First-principles data

Task: estimate the transition-state theory on rev-vdW-DF2 on r2SCAN+rVV10 geometries result for H2 (one molecule) on hexagonal bilayer SiO2 (free-standing, no defects) (remark: not checked against measurements; rough, by a factor of ten or more; no tunnelling).
Answer: log10 of the rate of crossing the barrier through the sheet in s⁻¹ (per opening, from the gas at 1 bar, 25 °C) 3.7 and log10 of the rate of crossing the barrier through the sheet in s⁻¹ (per opening, from the gas at 1 bar, 400 °C) 6.4

Q: What does transition-state theory on RPBE-D3(0) on rev-vdW-DF2 geometries give for one Ne atom on unsupported pristine monolayer TaS2 in the 1H phase (remark: not checked against measurements; rough, by a factor of ten or more; no tunnelling)?
A: The log10 of the rate of crossing the barrier through the sheet in s⁻¹ (per opening, from the gas at 1 bar, 25 °C) is -95.0 and the log10 of the rate of crossing the barrier through the sheet in s⁻¹ (per opening, from the gas at 1 bar, 400 °C) is -38.8.

Q: What does transition-state theory on RPBE-D3(0) on r2SCAN+rVV10 geometries give for one N2 molecule on free-standing monolayer h-BN with a ten-atom hole (two fused rings) whose 8 rim atoms each carry one H (the relaxed defect's two sides differ, and one is called the upper) (remark: not checked against measurements; rough, by a factor of ten or more; no tunnelling)?
A: The log10 of the rate of crossing the barrier through the sheet in s⁻¹ (per opening, from the gas at 1 bar, 25 °C) is 6.0 and the log10 of the rate of crossing the barrier through the sheet in s⁻¹ (per opening, from the gas at 1 bar, 400 °C) is 6.4.

Q: What does transition-state theory on RPBE-D3(0) on r2SCAN+rVV10 geometries give for one CO molecule interacting with a free-standing graphene sheet with a naphthalene-shaped ten-atom vacancy whose 8 edge atoms are each bonded to one H atom (remark: not checked against measurements; rough, by a factor of ten or more; no tunnelling)?
A: The log10 of the rate of crossing the barrier through the sheet in s⁻¹ (per opening, from the gas at 1 bar, 25 °C) is 6.0 and the log10 of the rate of crossing the barrier through the sheet in s⁻¹ (per opening, from the gas at 1 bar, 400 °C) is 6.1.

Q: What does transition-state theory on HSE06-D3(BJ) on r2SCAN+rVV10 geometries give for one He atom on free-standing graphene with a Stone-Wales defect (remark: not checked against measurements; rough, by a factor of ten or more; no tunnelling)?
A: The log10 of the rate of crossing the barrier through the sheet in s⁻¹ (per opening, from the gas at 1 bar, 25 °C) is -88.3 and the log10 of the rate of crossing the barrier through the sheet in s⁻¹ (per opening, from the gas at 1 bar, 400 °C) is -35.5.

Q: What does transition-state theory on r2SCAN+rVV10 give for one Ne atom on free-standing pristine graphene (remark: not checked against measurements; bonds of the sheet break open; rough, by a factor of ten or more; no tunnelling)?
A: The log10 of the rate of crossing the barrier through the sheet in s⁻¹ (per opening, from the gas at 1 bar, 25 °C) is -258.0, the log10 of the prefactor for crossing the barrier through the sheet in s⁻¹ (per opening, from the gas at 1 bar, 25 °C) is 5.3, the log10 of the rate of crossing the barrier through the sheet in s⁻¹ (per opening, from the gas at 1 bar, 400 °C) is -111.0 and the log10 of the prefactor for crossing the barrier through the sheet in s⁻¹ (per opening, from the gas at 1 bar, 400 °C) is 5.7.

Q: What does transition-state theory on rev-vdW-DF2 on r2SCAN+rVV10 geometries give for one H2 molecule on free-standing pristine monolayer InSe (remark: not checked against measurements; rough, by a factor of ten or more; no tunnelling)?
A: The log10 of the rate of crossing the barrier through the sheet in s⁻¹ (per opening, from the gas at 1 bar, 25 °C) is -23.2 and the log10 of the rate of crossing the barrier through the sheet in s⁻¹ (per opening, from the gas at 1 bar, 400 °C) is -6.3.

Task: estimate the transition-state theory on rev-vdW-DF2 on r2SCAN+rVV10 geometries result for unsupported single-layer h-BN containing one B monovacancy (V_B) with a single He atom on it (remark: not checked against measurements; rough, by a factor of ten or more; no tunnelling).
Answer: log10 of the rate of crossing the barrier through the sheet in s⁻¹ (per opening, from the gas at 1 bar, 25 °C) -27.0 and log10 of the rate of crossing the barrier through the sheet in s⁻¹ (per opening, from the gas at 1 bar, 400 °C) -8.2

Task: estimate the transition-state theory on r2SCAN+rVV10 result for one Kr atom on free-standing graphene with a six-atom hole (one ring) (remark: not checked against measurements; rough, by a factor of ten or more; no tunnelling).
Answer: log10 of the rate of crossing the barrier through the sheet in s⁻¹ (per opening, from the gas at 1 bar, 25 °C) -1.9, log10 of the prefactor for crossing the barrier through the sheet in s⁻¹ (per opening, from the gas at 1 bar, 25 °C) 5.9, log10 of the rate of crossing the barrier through the sheet in s⁻¹ (per opening, from the gas at 1 bar, 400 °C) 2.6 and log10 of the prefactor for crossing the barrier through the sheet in s⁻¹ (per opening, from the gas at 1 bar, 400 °C) 6.1

Q: What does transition-state theory on rev-vdW-DF2 on r2SCAN+rVV10 geometries give for unsupported single-layer h-BN containing one B monovacancy (V_B) with a single Ne atom on it (remark: not checked against measurements; rough, by a factor of ten or more; no tunnelling)?
A: The log10 of the rate of crossing the barrier through the sheet in s⁻¹ (per opening, from the gas at 1 bar, 25 °C) is -47.0 and the log10 of the rate of crossing the barrier through the sheet in s⁻¹ (per opening, from the gas at 1 bar, 400 °C) is -17.5.

Q: What does transition-state theory on rev-vdW-DF2 on r2SCAN+rVV10 geometries give for one Cl atom on free-standing graphene with a single C vacancy (remark: not checked against measurements; the atom probably desorbs more easily than it passes; rough, by a factor of ten or more; no tunnelling)?
A: The log10 of the rate of crossing the barrier through the sheet in s⁻¹ (from where it lands, 25 °C) is -59.9 and the log10 of the rate of crossing the barrier through the sheet in s⁻¹ (from where it lands, 400 °C) is -19.8.

Q: What does transition-state theory on RPBE-D3(0) on r2SCAN+rVV10 geometries give for one Ar atom on unsupported pristine monolayer WS2 in the 1H phase (remark: not checked against measurements; rough, by a factor of ten or more; no tunnelling)?
A: The log10 of the rate of crossing the barrier through the sheet in s⁻¹ (per opening, from the gas at 1 bar, 25 °C) is -242.9 and the log10 of the rate of crossing the barrier through the sheet in s⁻¹ (per opening, from the gas at 1 bar, 400 °C) is -104.6.

Task: estimate the transition-state theory on RPBE-D3(0) on r2SCAN+rVV10 geometries result for unsupported single-layer h-BN containing one N monovacancy (V_N) with a single Si atom on it (the relaxed defect's two sides differ, and one is called the upper) (remark: not checked against measurements; only between two bound sites, not for getting free; leaving the opening costs more; rough, by a factor of ten or more; no tunnelling).
Answer: log10 of the rate of crossing the barrier through the sheet in s⁻¹ (from where it lands from above, 25 °C) -38.0 and log10 of the rate of crossing the barrier through the sheet in s⁻¹ (from where it lands from above, 400 °C) -9.7

Task: estimate the transition-state theory on HSE06-D3(BJ) on r2SCAN+rVV10 geometries result for an isolated Xe atom on a free-standing pristine graphene sheet (remark: not checked against measurements; bonds of the sheet break open; rough, by a factor of ten or more; no tunnelling).
Answer: log10 of the rate of crossing the barrier through the sheet in s⁻¹ (per opening, from the gas at 1 bar, 25 °C) -347.6 and log10 of the rate of crossing the barrier through the sheet in s⁻¹ (per opening, from the gas at 1 bar, 400 °C) -151.0

Task: estimate the transition-state theory on rev-vdW-DF2 on r2SCAN+rVV10 geometries result for one Ar atom on free-standing graphene with a six-atom hole (one ring) whose 6 rim atoms each carry one H (remark: not checked against measurements; rough, by a factor of ten or more; no tunnelling).
Answer: log10 of the rate of crossing the barrier through the sheet in s⁻¹ (per opening, from the gas at 1 bar, 25 °C) -29.8 and log10 of the rate of crossing the barrier through the sheet in s⁻¹ (per opening, from the gas at 1 bar, 400 °C) -9.9

Task: estimate the transition-state theory on RPBE-D3(0) on r2SCAN+rVV10 geometries result for an isolated F atom on suspended pristine monolayer h-BN (remark: not checked against measurements; bonds of the sheet break open; the atom probably desorbs more easily than it passes; rough, by a factor of ten or more; no tunnelling).
Answer: log10 of the rate of crossing the barrier through the sheet in s⁻¹ (from where it lands, 25 °C) -78.6 and log10 of the rate of crossing the barrier through the sheet in s⁻¹ (from where it lands, 400 °C) -27.9

Q: What does transition-state theory on HSE06-D3(BJ) on r2SCAN+rVV10 geometries give for one F atom on unsupported pristine monolayer WS2 in the 1H phase (remark: not checked against measurements; the atom probably desorbs more easily than it passes; rough, by a factor of ten or more; no tunnelling)?
A: The log10 of the rate of crossing the barrier through the sheet in s⁻¹ (from where it lands, 25 °C) is -49.8 and the log10 of the rate of crossing the barrier through the sheet in s⁻¹ (from where it lands, 400 °C) is -15.7.

Q: What does transition-state theory on RPBE-D3(0) on r2SCAN+rVV10 geometries give for one Ne atom on unsupported pristine monolayer MoSe2 in the 1H phase (remark: not checked against measurements; rough, by a factor of ten or more; no tunnelling)?
A: The log10 of the rate of crossing the barrier through the sheet in s⁻¹ (per opening, from the gas at 1 bar, 25 °C) is -117.6 and the log10 of the rate of crossing the barrier through the sheet in s⁻¹ (per opening, from the gas at 1 bar, 400 °C) is -48.7.

Task: estimate the transition-state theory on r2SCAN+rVV10 result for unsupported single-layer h-BN containing one N monovacancy (V_N) with a single P atom on it (the relaxed defect's two sides differ, and one is called the upper) (remark: not checked against measurements; only between two bound sites, not for getting free; leaving the opening costs more; rough, by a factor of ten or more; no tunnelling).
Answer: log10 of the rate of crossing the barrier through the sheet in s⁻¹ (from where it lands from above, 25 °C) -26.4, log10 of the prefactor for crossing the barrier through the sheet in s⁻¹ (from where it lands from above, 25 °C) 12.5, log10 of the rate of crossing the barrier through the sheet in s⁻¹ (from where it lands from above, 400 °C) -4.6 and log10 of the prefactor for crossing the barrier through the sheet in s⁻¹ (from where it lands from above, 400 °C) 12.6

Task: estimate the transition-state theory on RPBE-D3(0) on r2SCAN+rVV10 geometries result for a single Br atom on freestanding graphene with one C monovacancy (remark: not checked against measurements; the atom probably desorbs more easily than it passes; rough, by a factor of ten or more; no tunnelling).
Answer: log10 of the rate of crossing the barrier through the sheet in s⁻¹ (from where it lands, 25 °C) -90.0 and log10 of the rate of crossing the barrier through the sheet in s⁻¹ (from where it lands, 400 °C) -33.3

Task: estimate the transition-state theory on rev-vdW-DF2 on r2SCAN+rVV10 geometries result for a pristine free-standing hexagonal SiO2 bilayer with one Kr atom on it (remark: not checked against measurements; rough, by a factor of ten or more; no tunnelling).
Answer: log10 of the rate of crossing the barrier through the sheet in s⁻¹ (per opening, from the gas at 1 bar, 25 °C) -25.6 and log10 of the rate of crossing the barrier through the sheet in s⁻¹ (per opening, from the gas at 1 bar, 400 °C) -8.2

Q: What does transition-state theory on rev-vdW-DF2 on r2SCAN+rVV10 geometries give for one He atom on free-standing pristine hexagonal bilayer SiO2 (remark: not checked against measurements; rough, by a factor of ten or more; no tunnelling)?
A: The log10 of the rate of crossing the barrier through the sheet in s⁻¹ (per opening, from the gas at 1 bar, 25 °C) is 5.2 and the log10 of the rate of crossing the barrier through the sheet in s⁻¹ (per opening, from the gas at 1 bar, 400 °C) is 6.4.

Task: estimate the transition-state theory on HSE06-D3(BJ) on r2SCAN+rVV10 geometries result for one He atom on unsupported pristine monolayer MoS2 in the 1H phase (remark: not checked against measurements; rough, by a factor of ten or more; no tunnelling).
Answer: log10 of the rate of crossing the barrier through the sheet in s⁻¹ (per opening, from the gas at 1 bar, 25 °C) -83.7 and log10 of the rate of crossing the barrier through the sheet in s⁻¹ (per opening, from the gas at 1 bar, 400 °C) -33.4

Q: What does transition-state theory on HSE06-D3(BJ) on r2SCAN+rVV10 geometries give for an isolated Br atom on unsupported monolayer WS2 (1H phase) with one upper-surface S vacancy (remark: not checked against measurements; bonds of the sheet break open; the atom probably desorbs more easily than it passes; rough, by a factor of ten or more; no tunnelling)?
A: The log10 of the rate of crossing the barrier through the sheet in s⁻¹ (from where it lands from above, 25 °C) is -134.9 and the log10 of the rate of crossing the barrier through the sheet in s⁻¹ (from where it lands from above, 400 °C) is -52.9.